Simulation summary

gaseous NI2, name: nitrogen diiodide by ωB97M-V//ωB97X-D3(BJ) => I 5p component of the MO hosting the attached electron after dissociation of the anion 86 %, N 2p component of the MO hosting the attached electron after dissociation of the anion 9 %, spatial extent (rms radius) of the excess-electron orbital in the fragmented anion 2.2 Å